DFT results

## ruthenium (0001) surface with an ordered (2×2) oxygen adlayer in hcp hollows at 1/4 monolayer coverage, tetrakis(ethylmethylamido)hafnium adsorbed, surface cell area 1.01 nm²
r²SCAN+rVV10 results
remark: crowded by its periodic images
shortest distance from the molecule's Hf to the surface's O: 2.14 Å
shortest distance from the molecule's Hf to the surface's Ru: 2.90 Å
shortest distance from the molecule's N to the surface's Ru: 2.29 Å
elongation of the molecule's most stretched Hf-N bond on adsorption: 18 %
net Bader charge of the adsorbed molecule: 0.32 e